Compound  Symmetry  Theory  C11 [GPa]  C12 [GPa]  C13 [GPa]  C22 [GPa]  C23 [GPa]  C33 [GPa]
AgErBaSe3  Cmcm, No. 63  r2SCAN+rVV10  104  37.1  26.7  77.6  30.3  103